Calculated properties

Task: estimate the GW (G0W0@PBEsol) result for RbHg2GaTe4 (#23).
Answer: theoretical band gap 1.90 eV

Q: What does rev-vdW-DF2 give for W2HfS2Se4 (#156)?
A: The volume is 21.4 Å³ per atom.